We ran r²SCAN on Na2AgAs in Cmcm, no. 63 (remark: without LO-TO splitting) and found that its top zone-centre optical mode is 242 cm-1.
When KLiBeF4 in P63, no. 173 is calculated with r2SCAN+rVV10 (remark: without LO-TO splitting), the top zone-centre optical mode is 878 cm-1.
We ran r²SCAN on Bi2ZnPdO6 in C2/c, no. 15 (remark: without LO-TO splitting) and found that its top zone-centre optical mode is 627 cm-1.
We ran r2SCAN+rVV10 on K5Ti3O6F5 in P21/m, no. 11 (remark: without LO-TO splitting) and found that its top zone-centre optical mode is 892 cm-1.